Calculated properties

Formula; System; Method; Remark; Substitutional energy [eV]
cubic SrTiO₃; O-site Se, 1/24 substitution; SCAN+rVV10; doubtful: it includes the strain energy of another functional's geometry; 6.75